Simulation summary

1. MnNbAs2(10-10) (space group P-3m1, No. 164), 12.4-Å-thick slab: DFT-PBE work function 4.79 eV
2. SnGeBi4Se4Te4, neutral vacant tellurium site (site 4 of 4) in a sheet, cell size N_atoms = 28: DFT (LDA) work function 5.27 eV
3. Ni2In3(10-10) (space group P-3m1, No. 164), 3.8-Å-thick slab: DFT (r2SCAN) work function 4.30 eV
4. α-tungsten silicide(001), 15.6-Å-thick slab: DFT (r2SCAN) work function 4.61 eV; vs lab value: WSi2 (I4/mmm): work function = 4.7 eV (300 K)